DFT results

Crystal, Space group, Case, experiment, Theory, Remark, Result
Si2CGe, "Pm, No. 6", -, -, PBEsol, -, DOS within ~0.4 eV of EF 0.141 states/eV per atom
NbSnS3Se, "P3m1, No. 156", -, -, LDA, -, DOS within ~0.4 eV of EF 0.384 states/eV per atom
rhombohedral antimony triselenide, -, "neutral V_Se (6-fold site), supercell size: 35 atoms, chemical potential limit: Se-rich", -, SevenNet-l3i5 (machine-learned potential), doubtful: it includes the strain energy of another functional's geometry, energy of formation 1.09 eV
In2Ga3AlAs6, Pm, "Ge substituting for Ga (site 1 of 3), 1 in 6", -, PBEsol, -, a-axis lattice constant 7.165 Å; cell parameter along the b axis 4.141 Å; c-axis length 10.06 Å; average distance from the dopant site to its 4 nearest neighbors 2.499 Å; ΔV_atom/V_atom 1.189 %
InAlN2, "I-42d, No. 122", "Ge_In, ε_biaxial = +1.2%, strain plane (001) in the ordered-cell basis, doping level 1/8", "Al0.5In0.5N (alloy, wurtzite, P63mc): optical gap 2.56 eV (film, sputtered on sapphire, degenerate n-type 10^20-10^21 cm-3, Burstein-Moss shifted)", PBEsol, -, computed width of the largest electronic gap close to EF 1.291 eV; computed E_LUMO − E_HOMO 0.000 eV
WMoB, "P3m1, No. 156", "neutral W_Mo, 27-atom supercell", -, PBEsol, -, DOS within ~0.4 eV of EF 0.395 states/eV per atom
tetragonal strontium hafnate, "I4/mcm, No. 140", -, -, PBE, -, cell volume per atom 13.9 A^3/atom
VNbC2, "R-3m, No. 166", "neutral O_i, 28-atom supercell", -, PBE, -, DOS within ~0.4 eV of EF 0.423 states/eV per atom